Simulation summary

Calculations on trimethoxy(propyl)silane adsorbed on amorphous WO₃ with 4.1 × 10¹⁴ OH/cm² (model of W native oxide) (surface cell area 1.46 nm²) with r2SCAN+rVV10 (remark: one patch of a glass that a learned potential made) yield a nearest-neighbor distance from the molecule's O to surface H of 1.56 Å and a Q_Bader(adsorbate) of 0.10 e.

Calculations on gaseous Sb(NMe2) (name: (dimethylamido)antimony) with ωB97M-V//ωB97X-D3(BJ) (remark: a ground state's spin is unsure) yield a positive-ion energy change on relaxing from the neutral's geometry of -0.15 eV and a negative-ion energy change on relaxing from the neutral's geometry of -0.07 eV.

Calculations on a Hf atom (bonded to 6 O at 2.06 to 2.59 Å and 1 Si at 2.68 Å; 1.7 Å from the defect's centre; 1.2 Å into the orthorhombic Hf0.5Zr0.5O2 from the interface) at an O vacancy (charge -2; 0.3 Å into the orthorhombic Hf0.5Zr0.5O2 from the interface) in a stack of orthorhombic Hf0.5Zr0.5O2(100) on amorphous SiO2 with PBEsol ΔSCF on HSE06 geometries (remark: atoms' shifts narrowly missed their lab check; one small model of the interface; the alloy is an ordered stand-in; the frozen core made Hf's shifts 21% too large in test molecules) yield a change in the same atom's Hf 4f binding energy on introducing the defect of -1.50 eV, an initial-state component of the Hf 4f CLS vs. the same atom in the defect-free cell of -0.84 eV and a final-state term of ΔE_B(Hf 4f) relative to the same atom in the defect-free model of -0.66 eV.

With r2SCAN+rVV10, we obtain for a free-standing HfO₂ slab (parent phase: polar orthorhombic Pca21, orientation: (111), cation layers: 3) (P along c, 1 F⁻ adsorbed on the P+ surface and 1 F substituting for O on the P− surface per 45 Å²) (remark: not checked against measurements) a γ_surf (mean of both faces, relative to the crystal and free HF and H2O at 0 K) of 1.1 J/m2, an E − E_ref (ref.: bulk monoclinic P21/c with isolated HF and H₂O at 0 K) of 568.8 meV per cation, a polymorph energy of the bulk from which the slab was cut, measured from the monoclinic (P21/c) bulk of 44.8 meV per cation, a ΔE per added surface charge pair vs. the bare slab (HF consumed, H₂O released, ΔE < 0 is favorable) of -3.128 eV, a vacuum level of the positively polarized surface relative to the negatively polarized surface of 0.54 eV and an IP − IP_bare (each from the bulk valence band edge and averaged over both faces) of 0.22 eV.